Simulation summary

| Compound | Theory | Remark | Result |
|---|---|---|---|
| amorphous Ge–Si–Te–Se (5 at.% Ge, 6 at.% Si, 49 at.% Te and 40 at.% Se) | r2SCAN+rVV10 | a learned potential made the glass | mass density (ρ) 4.929 g/cm3; E-modulus 16.7 GPa; average coordination number 2.33; mean bond length 2.568 Å; formation energy relative to the pure elements -0.0175 eV/atom |
| amorphous zirconium titanium oxide (Ti/(Zr+Ti) = 0.47) | r2SCAN with HSE06's shift | a learned potential made the glass | calculated Tauc gap 4.24 eV; n at 633 nm 2.283 |
| amorphous As–Te–Se (6 at.% As, 50 at.% Te and 44 at.% Se) | r2SCAN with HSE06's shift | a learned potential made the glass | n at 1550 nm 4.146 |
| amorphous Ge–As–Sb–Te (20 at.% Ge, 30 at.% As, 18 at.% Sb and 32 at.% Te) | r2SCAN with HSE06's shift | a learned potential made the glass | n at 1550 nm 4.801 |
| amorphous H50C27Si17O6 at 2.084 g/cm³ | r2SCAN meta-GGA | a learned potential made the glass | dielectric constant κ (static) 5.35 |
| amorphous Al-B-Mg-Zr-O-N (cation ratio Al:B:Mg:Zr = 36:31:17:16, N/(N+O) = 0.08) | r2SCAN+rVV10 | a learned potential made the glass | mass density (ρ) 3.303 g/cm3; E-modulus 111 GPa; average cation coordination number 4.40; mean bond length 1.839 Å; formation energy relative to the pure elements -2.89 eV/atom |
| amorphous Co–B (85 at.% Co and 15 at.% B) | r2SCAN meta-GGA | a learned potential made the glass | mass density (ρ) 8.528 g/cm3; average coordination number 12.3; mean bond length 2.431 Å; formation energy relative to the pure elements 0.0629 eV/atom |
| amorphous Si–Se–S (5 at.% Si, 62 at.% Se and 33 at.% S) | r2SCAN with HSE06's shift | a learned potential made the glass | n at 1550 nm 2.328 |
| amorphous P10Se60Te30 | r2SCAN+rVV10 | a learned potential made the glass | mass density (ρ) 4.654 g/cm3; E-modulus 16.4 GPa; average coordination number 2.22; mean bond length 2.490 Å; formation energy relative to the pure elements 0.0817 eV/atom |
| amorphous Zn51Ge29W20 oxide | r2SCAN+rVV10 | a learned potential made the glass | mass density (ρ) 5.560 g/cm3; E-modulus 68.2 GPa; average cation coordination number 4.49; mean bond length 1.895 Å; formation energy relative to the pure elements -1.84 eV/atom |
| amorphous Si–Sb–Te–Se (20 at.% Si, 45 at.% Sb, 30 at.% Te and 5 at.% Se) | r2SCAN with HSE06's shift | a learned potential made the glass | n at 1550 nm 4.699 |
| amorphous B–C–N (55 at.% B, 28 at.% C and 17 at.% N, density 2.530 g/cm³) | r2SCAN meta-GGA | a learned potential made the glass | dielectric constant κ (static) 10.8 |
| amorphous Si–Sb–S (14 at.% Si, 56 at.% Sb and 30 at.% S) | r2SCAN+rVV10 | a learned potential made the glass | mass density (ρ) 4.537 g/cm3; E-modulus 25.1 GPa; average coordination number 2.90; mean bond length 2.603 Å; formation energy relative to the pure elements -0.172 eV/atom |
| amorphous SiLiCaOx (Si:Li:Ca = 74:20:6) | r2SCAN+rVV10 | a learned potential made the glass | mass density (ρ) 2.309 g/cm3; E-modulus 62.1 GPa; average cation coordination number 4.01; mean bond length 1.752 Å; formation energy relative to the pure elements -2.92 eV/atom |
| amorphous ZnSnGaOx (Zn:Sn:Ga = 54:25:21) | r2SCAN+rVV10 | a learned potential made the glass | mass density (ρ) 5.803 g/cm3; E-modulus 101 GPa; average cation coordination number 4.72; mean bond length 1.994 Å; formation energy relative to the pure elements -1.71 eV/atom |
| amorphous As30Ge20Sn15Te35 | r2SCAN with HSE06's shift | a learned potential made the glass | n at 1550 nm 4.729 |
| amorphous Ge25Sb20S39Te16 | r2SCAN+rVV10 | a learned potential made the glass | mass density (ρ) 4.377 g/cm3; E-modulus 23.5 GPa; average coordination number 2.76; mean bond length 2.507 Å; formation energy relative to the pure elements -0.131 eV/atom |
| amorphous silicon boron oxide (B/(Si+B) = 0.1) | r2SCAN with HSE06's shift | a learned potential made the glass | calculated Tauc gap 8.30 eV; n at 633 nm 1.453 |
| amorphous Zn54Ge26W20 oxide | r2SCAN with HSE06's shift | a learned potential made the glass | calculated Tauc gap 4.01 eV; n at 633 nm 1.921 |
| amorphous Sn50Si30W20 oxide | r2SCAN meta-GGA | a learned potential made the glass | dielectric constant κ (static) 9.30 |
| amorphous SiAlBMgOx (Si:Al:B:Mg = 70:15:10:5) | r2SCAN meta-GGA | a learned potential made the glass | dielectric constant κ (static) 4.16 |
| amorphous aluminum zirconium silicon oxide (Zr/(Al+Zr+Si) = 0.18, Si/(Al+Zr+Si) = 0.06) | r2SCAN with HSE06's shift | a learned potential made the glass | calculated Tauc gap 5.68 eV; n at 633 nm 1.783 |
| amorphous Si-Mg-B-O-N (cation ratio Si:Mg:B = 62:29:9, N/(N+O) = 0.38) | r2SCAN meta-GGA | a learned potential made the glass | dielectric constant κ (static) 7.57 |
| amorphous TaPbTiOx (Ta:Pb:Ti = 50:45:5) | r2SCAN+rVV10 | a learned potential made the glass | mass density (ρ) 7.923 g/cm3; E-modulus 53.2 GPa; average cation coordination number 5.60; mean bond length 2.210 Å; formation energy relative to the pure elements -2.51 eV/atom |
| amorphous LaHfPbSiOx (La:Hf:Pb:Si = 44:30:20:6) | r2SCAN+rVV10 | a learned potential made the glass | mass density (ρ) 7.361 g/cm3; E-modulus 72.4 GPa; average cation coordination number 5.81; mean bond length 2.315 Å; formation energy relative to the pure elements -3.29 eV/atom |
| amorphous SiLaMgOx (Si:La:Mg = 54:35:11) | r2SCAN+rVV10 | a learned potential made the glass | mass density (ρ) 4.129 g/cm3; E-modulus 72.7 GPa; average cation coordination number 5.23; mean bond length 2.103 Å; formation energy relative to the pure elements -3.30 eV/atom |
| amorphous Al-Si-O-N (cation ratio Al:Si = 70:30, N/(N+O) = 0.25) | r2SCAN meta-GGA | a learned potential made the glass | dielectric constant κ (static) 8.17 |
| amorphous Si–Sb–Te–S (15 at.% Si, 55 at.% Sb, 23 at.% Te and 7 at.% S) | r2SCAN with HSE06's shift | a learned potential made the glass; this method failed a lab check: Tauc gap, between like materials | calculated Tauc gap 0.303 eV |
| amorphous ZnGeWGaOx (Zn:Ge:W:Ga = 42:29:20:9) | r2SCAN+rVV10 | a learned potential made the glass | mass density (ρ) 5.401 g/cm3; E-modulus 67.5 GPa; average cation coordination number 4.57; mean bond length 1.890 Å; formation energy relative to the pure elements -1.87 eV/atom |
| amorphous Si-Al-Zr-O-N (cation ratio Si:Al:Zr = 38:37:25, N/(N+O) = 0.5) | r2SCAN meta-GGA | a learned potential made the glass | dielectric constant κ (static) 12.3 |
| amorphous TiNbPbOx (Ti:Nb:Pb = 74:20:6) | r2SCAN with HSE06's shift | a learned potential made the glass | calculated Tauc gap 3.98 eV; n at 633 nm 2.401 |
| amorphous Ge–Te–Se (32 at.% Ge, 43 at.% Te and 25 at.% Se) | r2SCAN with HSE06's shift | a learned potential made the glass | n at 1550 nm 3.593 |